| Compound | Space group | System | Functional | Remark | Result |
|---|---|---|---|---|---|
| InAl2 | P-3m1 | - | DFT-PBEsol | - | formation enthalpy 0.1 eV/atom |
| Sr3ZnIn | Cmcm | - | r2SCAN+D3(BJ)-ATM+SOC | - | density of states N(E) averaged over approximately EF ± 0.2 eV 0.622 states/eV per atom |
| TiNi8 (100) | I4/mmm | d_slab = 7.4 Å | CHGNet 0.3.0 (machine-learned potential) | - | surface formation energy 1.8 J m-2 |
| Pd2AgGa | P4/mmm | - | HSE12s | - | calculated bandgap energy 0.0 eV |
| FeCo5Pd2 (11-20) | P3m1 | d_slab = 3.8 Å | DFT-HSE06 | doubtful: the cells may be in different spin or electronic states, so their differences needn't come from the stated change | E_vac − EF 4.4 eV |
| layered perovskite Sr2RuO4 | I4/mmm | As_O (next to 1 Ru), 1 in every 20 substituted | DFT-HSE06 | doubtful: the cells may be in different spin or electronic states, so their differences needn't come from the stated change | density of states N(E) averaged over approximately EF ± 0.4 eV 0.404 states/eV per atom |
| Ti2RhNiSb2 | R3m | - | PET-OMat-S (machine-learned potential) | - | volume per atom 18 Å3/atom |
| Ba2HfFeO6 | Fm-3m | neutral O vacancy, 30-atom cell, from the pure elements | r2SCAN+rVV10 | doubtful: it includes the strain energy of another functional's geometry | defect formation enthalpy ΔHf 2.3 eV |